* VSi2O6 (space group No. 15): r2SCAN+DMFT at 600 K with no U on the anions optical absorption edge of the insulator at α = 5 μm⁻¹ from dynamical mean-field theory 3.3 eV, DMFT solar absorptance of an insulating film 200 nm thick 14 %, optical absorption coefficient α at λ = 633 nm (DMFT) 0.2 per μm, reflectivity at 633 nm (DMFT) 10 %
* Li2Cr3SbO8 (space group No. 186): r2SCAN+DMFT at 600 K with no U on the anions optical absorption edge of the insulator at α = 5 μm⁻¹ from dynamical mean-field theory 2.4 eV, DMFT solar absorptance of an insulating film 200 nm thick 25 %, optical absorption coefficient α at λ = 633 nm (DMFT) 1.5 per μm, reflectivity at 633 nm (DMFT) 17 %, paramagnetic band gap in the DMFT optical calculation 1.8 eV